Calculated properties

AlBN2(010) surface [Pmc21], 5.0 Å thick by DFT (PBE) -> surface energy 1.54 J/m²
TaP [I41md], (110) surface, 8.2 Å film by vdW-DF-cx (remark: doubtful: it includes the strain energy of another functional's geometry) -> surface energy 2.76 J/m²
CsCl-type MgPd(110) surface [Pm-3m], 11.3 Å thick by WC (remark: doubtful: it includes the strain energy of another functional's geometry) -> surface energy 1.25 J/m²
Zr2Ag intermetallic [I4/mmm], (001)-oriented surface, 11.9 Å thick by DFT (r2SCAN) -> surface energy 2.49 J/m²
hexagonal WSi2(11-20) surface [P6222], 7.6 Å thick by DFT (PBEsol) -> surface energy 2.33 J/m²
InGaZnO4 [R3m], (11-20) surface, 8.2 Å film by SevenNet-0 (machine-learned potential) -> surface energy 0.92 J/m²
SrAl2Si2 (strontium aluminum silicide) [P-3m1], (11-20)-oriented surface, 8.4 Å thick by DFT (PBE) (remark: doubtful: it includes the strain energy of another functional's geometry) -> surface energy 0.84 J/m²
NiAl3 intermetallic [R-3m], (11-20)-oriented surface, 7.2 Å thick by DFT (PBE) -> surface energy 1.25 J/m²
CdMnTe2 (cadmium manganese telluride) [P-3m1], (11-20)-oriented surface, 4.2 Å thick by PET-OMat-S (machine-learned potential) -> surface energy 0.04 J/m²
CdInAlO4 (cadmium indium aluminum oxide) [R3m], (11-20)-oriented surface, 6.7 Å thick by PBE+D3 (remark: doubtful: it includes the strain energy of another functional's geometry) -> surface energy 1.12 J/m²
HgIn2 [I4/mmm], (100) surface, 6.8 Å film by DFT (PBE) (remark: doubtful: it includes the strain energy of another functional's geometry) -> surface energy 0.54 J/m²
Hg5STe4 [Imm2], (100) surface, 6.8 Å film by PBE+D3 (remark: doubtful: it includes the strain energy of another functional's geometry) -> surface energy 0.35 J/m²